Calculated properties

LAK on r2SCAN geometries run on BP (F-43m) with C on 3.12% of the B sites (1.3×10²¹ cm⁻³), periodic array of neutral dopants, at the undoped r2SCAN lattice, no spin-orbit coupling (remark: not checked against measurements) finished: Fermi level above the conduction band edge (undoped host with as many electrons in jellium) = 0.297 eV
HSE06 on r2SCAN geometries run on BP (F-43m) at 6.25% Ge occupancy of the B site (2.7×10²¹ Ge atoms per cm³), neutral dopants arranged periodically, fixed undoped r2SCAN cell, without spin-orbit interaction (remark: not checked against measurements; the Fermi level is uncertain) finished: Fermi level above the conduction band edge = 0.499 eV